DFT results

Calculations on an O atom (of a hydroxyl; neighbours Zn at 2.11 Å (which has 4 O), In at 2.28 Å (6 O), In at 2.37 Å (6 O); H at 0.975 Å; 0.97 Å from the defect) at interstitial H (charge +1; as a hydroxyl; nearest metals Zn at 2.5 Å, Zn at 2.5 Å, In at 2.8 Å, In at 2.8 Å and Ga at 2.9 Å) in amorphous InGaZnO4 of low density (5.24 g/cm³) with r²SCAN (remark: such values missed their lab check; a learned potential made the glass; includes a lasting rearrangement of the glass) yield a ¹⁷O quadrupole coupling constant (C_Q) of -5.89 MHz and a quadrupolar asymmetry of 0.40.

Calculations on the reaction [C6H4N3]* + Mo(CO)6 → [C6H4N3]Mo(CO)5* + CO at a full inhibitor layer of benzotriazole (bound by benzotriazole + OH* → C6H4N3* + H2O; 2.1 per nm²), less one molecule per cell, on OH-terminated amorphous SiO$_{2}$ (4.1 OH nm⁻²) (1.45 nm² surface unit cell, gas-phase pressure of 10 Pa) with transition-state theory on r²SCAN+rVV10 (remark: not checked against measurements; from a constrained structure, not a true saddle; one patch of a glass that a learned potential made; the reference layer relaxed to a lower form; the slab has a lower form; with estimated vibrations) yield a log10 of the attempt frequency for reaction from the adsorbed state in s⁻¹ at 250 °C of 12.9 and a log10(k/s⁻¹) from the adsorbed state at 250 °C of -1.1.